formula & symmetry & case & functional & remark & result \\
\hline
orthorhombic Ca2 Cu2 In1 & Immm & - & r2SCAN & - & atomic volume 22.3 Å³ per atom \\
YNiAuZn & R3m & - & r2SCAN & - & density of states within about 0.2 eV of the Fermi energy 0.547 states/eV per atom; ⟨vF⟩ 5.491 10⁵ m/s \\
monoclinic Ir5 Rh1 Si4 & C2/m & +3.6% (001) biaxial strain, out-of-plane dimension fixed & r2SCAN & - & lowest zone-center optical phonon frequency (negative if imaginary) 56.94 1/cm \\
orthorhombic O8 Sn3 Ti1 & Immm & - & HSE12s & - & theoretical band-gap energy 4.36 eV \\
cubic Co1 Pd3 Si8 & Pm-3m & - & HSE06 & without LO-TO splitting & highest phonon wavenumber at q = 0 (without LO–TO splitting) 403 1/cm \\
Al3InNP3 & Cm & - & GFN1-xTB (tight binding) & - & atomic volume 20.3 Å³ per atom \\
cubic Cu1 Ti3 & Pm-3n & at the lattice parameters of Ti3Au & N12 & - & lowest zone-center optical phonon frequency (negative if imaginary) 125.8 1/cm \\
monoclinic gallium niobate (GaNbO4) & C2/m & - & r2SCAN & without LO-TO splitting & highest phonon wavenumber at q = 0 (without LO–TO splitting) 919 1/cm \\
rhombohedral cesium hexafluoroaurate (CsAuF6) & R-3 & -2% (10-10) biaxial strain & HSE06 & - & theoretical band-gap energy 4.50 eV \\
tetragonal Au1 Mg1 N1 Ni2 & P4/mmm & - & HSE12s & - & atomic volume 12.1 Å³ per atom \\
hexagonal Fe3 Ge2 Pb1 & P-6m2 & - & PBEsol & - & bulk modulus B 136 GPa \\
SrLiN & I4mm & - & PBEsol & - & hole effective mass mh* harmonically averaged over directions 0.720 m0 \\
monoclinic Al3 In1 S2 Si2 & C2 & - & r2SCAN & - & atomic volume 22.9 Å³ per atom \\
hexagonal Ag1 Mg1 Zr1 & P63/mmc & - & LAK & - & density of states within about 0.2 eV of the Fermi energy 0.535 states/eV per atom \\
cubic As1 Rh1 Ti1 & F-43m & - & HSE06 & - & theoretical minimum direct band gap 2.370 eV \\
tetragonal Al2 Cs1 K1 Si2 & P4mm & - & rSCAN & doubtful: it includes the strain energy of another functional's geometry & enthalpy of formation -0.12 eV/atom \\